Formula	System	Method	Remark	Result
Hf(HCl)Cp(NH)Cl adsorbed on Hf/N-terminated HfN(100)	-	rev-vdW-DF2	this method missed its lab check; some starts fell apart, so it may be short-lived	formation energy referenced to solid Hf and gas-phase CH4, HCl, NH3 and H2 0.40 eV
IrCp(CO) adsorbed on Ir(100)	-	optB88-vdW//rev-vdW-DF2	the same calculation in rev-vdW-DF2 missed its lab check; an adsorbate's ring lies on the surface, and has nearly left its metal	E_form using solid Ir and CH4, H2O and H2 gases as references 4.72 eV
In substituting for Hf near the a-HfO2/a-InGa3Zn2O8 interface	1.8 Å into the amorphous HfO2 from interface 1, at a site bonded to 6 O, Fermi level at the VBM of amorphous InGa3Zn2O8, against tetragonal In and hcp Hf	hybrid DFT (HSE06)	one site in one model; a hybrid's energy for a metal is a doubtful reference; not checked against measurements	formation energy of the defect with charge q = +1 5.56 eV; formation energy of the defect with charge q = 0 7.69 eV; formation energy of the defect with charge q = -1 9.12 eV
interstitial hydrogen near the Si3N4/Si(111) heterointerface	5.4 Å into the amorphous Si3N4 from interface 1, bonded to 1 N at charge +1, bonded to 1 Si at charge -1, Fermi level at the VBM of Si, against H2 molecules	DFT (r2SCAN)	one site in one model; its depth differs with its charge; not checked against measurements	formation energy of the defect with charge q = -1 1.68 eV
CH3C(CH3)NC(CH2)NCH(CH2)CH2 adsorbed on Ni/Si-terminated NiSi(010) (axes b < a < c)	-	optB88-vdW//rev-vdW-DF2	the same calculation in rev-vdW-DF2 missed its lab check	formation energy taking CH4(g), NH3(g) and H2(g) as reference states 6.10 eV
Ga_As near the Al2O3/In0.5Ga0.5As(001) heterointerface on the cation-terminated face	2.6 Å into the In0.5Ga0.5As from interface 1, the upper cation-terminated (001) face of In0.5Ga0.5As against Al2O3, at a site bonded to 2 Ga + 2 In, Fermi level at the VBM of In0.5Ga0.5As, against α-Ga and grey As	hybrid DFT (HSE06)	one site in one model; a hybrid's energy for a metal is a doubtful reference; not checked against measurements	formation energy of the defect with charge q = -2 3.38 eV
missing O atom near the interface of an Al2SiO5 film on GaN(0001)	2.6 Å into the amorphous Al2SiO5 from interface 1, the Ga face, (0001), of GaN against Al2SiO5, at a site bonded to 2 Si, Fermi level at the VBM of GaN, against O2 molecules	HISS	one site in one model; includes a wider rearrangement of the stack; not converged with the cell's size; a lower structure may be missing; not checked against measurements	formation energy of the defect with charge q = +2 0.36 eV
CH3NCH on aluminum-terminated D0₂₃-structured ZrAl3(110)	-	RPBE//rev-vdW-DF2	the same calculation in rev-vdW-DF2 missed its lab check	formation energy taking CH4(g), NH3(g) and H2(g) as reference states 2.42 eV
NH2 adsorbate on RuSi(110) in the CsCl structure, terminated by both Ru and Si, carrying 14.4 preadsorbed Si per nm²	0.97 nm² cell	optB88-vdW//rev-vdW-DF2	the same calculation in rev-vdW-DF2 missed its lab check on clean surfaces; the surface itself rearranges	ΔE_form (ref. NH3(g) and H2(g)) -0.68 eV; change in adsorption energy relative to the clean surface (positive = weaker binding) -0.32 eV
AlHF adsorbed on the Al-terminated NiAl(100) surface	-	rev-vdW-DF2	this method missed its lab check	formation energy referenced to solid aluminum and HF gas -2.63 eV
cyclo[CCHCHCHCH] adsorbed on Si/Ti-terminated C54-TiSi2(131) (axes a < b < c)	-	RPBE//rev-vdW-DF2	the same calculation in rev-vdW-DF2 missed its lab check	ΔE_form (ref. CH4(g) and H2(g)) 5.82 eV
CH3CHI adsorbed on Ru(0001) with a precoverage of 5.9 CH3 nm⁻²	1.02 nm² cell	r2SCAN+rVV10//rev-vdW-DF2	the same calculation in rev-vdW-DF2 missed its lab check on clean surfaces; an adsorbed state may be short-lived	formation energy taking CH4(g), HI(g) and H2(g) as reference states 1.20 eV; change in adsorption energy relative to the clean surface (positive = weaker binding) -0.73 eV
F_O in amorphous In-Ga oxide (In:Ga = 1:5)	at an O site originally bonded to Ga at 1.84 Å, Ga at 1.87 Å, In at 2.09 Å, Fermi level at the conduction band minimum, against ½F2 and ½O2	hybrid DFT (HSE06)	a learned potential made the glass; not checked against measurements; one site in one model; includes a lasting rearrangement of the glass	formation energy at charge +1 -0.82 eV
interstitial O atom in the vicinity of the a-ZrO2/a-Al2O3 interface	1.5 Å into the amorphous Al2O3 from interface 1, bonded to 1 Al + 3 Zr at charge +2, bonded to 3 Al + 1 Zr at charge -2, Fermi level at the VBM of amorphous ZrO2, against O2 molecules	hybrid DFT (HSE06)	one site in one model; not checked against measurements	formation energy of the defect with charge q = 0 0.48 eV
Co(acac) adsorbed on Co/Si-terminated CoSi2(110)	acac: acetylacetonate	RPBE//rev-vdW-DF2	the same calculation in rev-vdW-DF2 missed its lab check	E_form using solid Co and CH4, H2O and H2 gases as references 5.42 eV
CH3N(CH2)CH3 adsorbed on the Al-terminated Ni2Al3(10-11) surface	-	RPBE//rev-vdW-DF2	the same calculation in rev-vdW-DF2 missed its lab check	formation energy taking CH4(g), NH3(g) and H2(g) as reference states 2.74 eV
CCCC(CF)O adsorbed on Al/Cu-terminated η2-CuAl(001) (axes b < c < a)	-	RPBE//rev-vdW-DF2	the same calculation in rev-vdW-DF2 missed its lab check; the surface itself rearranges	ΔE_form (ref. CH4(g), H2O(g), HF(g), H2(g)) 10.87 eV
interstitial O atom in the vicinity of the a-SiO2/a-InGaZnO4 interface	4.7 Å into the amorphous InGaZnO4 from interface 1, bonded to 1 Ga + 1 In + 1 O at charge +2, bonded to 2 Ga + 2 In at charge -2, Fermi level at the VBM of amorphous InGaZnO4, against O2 molecules	DFT (r2SCAN)	one site in one model; includes a wider rearrangement of the stack; not converged with the cell's size; not checked against measurements	formation energy of the defect with charge q = -1 2.16 eV; formation energy of the defect with charge q = -2 2.71 eV
SiH2I on Co/Si-terminated CoSi(100) with 8.5 preadsorbed Cl atoms/nm²	1.17 nm² cell	optB88-vdW//rev-vdW-DF2	the same calculation in rev-vdW-DF2 missed its lab check on clean surfaces; the surface itself rearranges; the layer rearranges into a higher form than its reference, and a lower one may exist	formation energy taking SiH4(g), HI(g) and H2(g) as reference states -0.35 eV; change in adsorption energy relative to the clean surface (positive = weaker binding) 2.19 eV
interstitial oxygen near the SiO2/Si(110) heterointerface	1.2 Å into the Si from interface 2, bonded to 2 Si at charge 0, bonded to 2 Si at charge -2, Fermi level at the VBM of Si, against O2 molecules	DFT (r2SCAN)	one site in one model; its rebonding leaves an atom further out short of a bond; not checked against measurements	formation energy of the defect with charge q = -2 0.59 eV
N_O in amorphous Ga-Zn oxide (Ga:Zn = 5:1)	at an O site originally bonded to Ga at 1.81 Å, Ga at 1.92 Å, Zn at 2.02 Å, Fermi level at the conduction band minimum, against ½N2 and ½O2	hybrid DFT (HSE06)	a learned potential made the glass; not checked against measurements, and a related check on crystals missed; one site in one model	formation energy at charge +1 6.00 eV; formation energy at charge -1 2.97 eV
PtCp adsorbed on Pt(111)	-	optB88-vdW//rev-vdW-DF2	the same calculation in rev-vdW-DF2 missed its lab check	energy of formation from Pt(s), CH4(g) and H2(g) 5.03 eV
interstitial O near the monoclinic HfO2(001)/amorphous SiO2 interface	2.2 Å into the monoclinic HfO2 from interface 1, bonded to 2 Hf + 1 O at charge +2, bonded to 2 Hf + 1 Si at charge -2, Fermi level at the VBM of monoclinic HfO2, against O2 molecules	DFT (r2SCAN)	one site in one model; the defect moves or rebonds away from this site; not converged with the cell's size; its depth differs with its charge; not checked against measurements	formation energy of the defect with charge q = -1 2.55 eV; formation energy of the defect with charge q = -2 3.58 eV
Cp adsorbed on Si-terminated NiSi2(111) precovered with 7.8 O per nm²	1.15 nm² cell	r2SCAN+rVV10//rev-vdW-DF2	the same calculation in rev-vdW-DF2 missed its lab check on clean surfaces; the layer has a lower arrangement that the search missed; the search may have missed a lower arrangement of the layer; may include a further rebuilding of the surface	ΔE_form (ref. CH4(g) and H2(g)) 5.60 eV; change in adsorption energy relative to the clean surface (positive = weaker binding) -0.26 eV
NHN on the (100) surface of rhodium	-	r2SCAN+rVV10//rev-vdW-DF2	the same calculation in rev-vdW-DF2 missed its lab check	ΔE_form (ref. NH3(g) and H2(g)) 0.82 eV
interstitial hydrogen near the GeO2/Ge(001) heterointerface	2.5 Å into the Ge from interface 2, bonded to 1 O at charge +1, bonded to 1 Ge at charge -1, Fermi level at the VBM of Ge, against H2 molecules	HISS	one site in one model; includes a wider rearrangement of the stack; not converged with the cell's size; its depth differs with its charge; not checked against measurements	formation energy of the defect with charge q = +1 1.00 eV
SiHF2 on the mixed silicon/titanium-terminated Ti5Si3 (0001) surface	-	optB88-vdW//rev-vdW-DF2	the same calculation in rev-vdW-DF2 missed its lab check; the program warned about an electronic state	formation energy taking HF(g), SiH4(g) and H2(g) as reference states -4.38 eV
CH3C(CH)N adsorbed on Al/Cu-terminated θ-CuAl2(101)	-	optB88-vdW//rev-vdW-DF2	the same calculation in rev-vdW-DF2 missed its lab check; the surface itself rearranges	formation energy taking CH4(g), NH3(g) and H2(g) as reference states 2.41 eV
interstitial Cl near the interface of amorphous HfO2 on amorphous InGaZn4O7	3.2 Å into the amorphous InGaZn4O7 from interface 2, bonded to 3 Hf + 1 In + 1 Zn at charge +3, bonded to 2 Zn at charge -1, Fermi level at the VBM of amorphous InGaZn4O7, against Cl2 molecules	hybrid DFT (HSE06)	one site in one model; not checked against measurements	formation energy of the defect with charge q = 0 1.82 eV; formation energy of the defect with charge q = -1 3.24 eV
Ti(NH2)Cp2 adsorbed on N/Ti-terminated TiN(100)	-	r2SCAN+rVV10//rev-vdW-DF2	the same calculation in rev-vdW-DF2 missed its lab check	E_form using solid Ti and CH4, NH3 and H2 gases as references 8.89 eV
CH2OH adsorbed on Mo(110) with a precoverage of 2.9 (CH3)3CN nm⁻²	1.75 nm² cell	RPBE//rev-vdW-DF2	the same calculation in rev-vdW-DF2 missed its lab check on clean surfaces	formation energy taking CH4(g), H2O(g) and H2(g) as reference states 1.99 eV
substitutional F at the O site in a-InGaZnO with In:Ga:Zn = 1:3:2	at an O site originally bonded to Ga at 1.84 Å, Ga at 1.85 Å, Zn at 1.99 Å, Fermi level at the conduction band minimum, against ½F2 and ½O2	HISS	a learned potential made the glass; not checked against measurements; one site in one model; it settled at another place or with other bonds	formation energy at charge +1 0.40 eV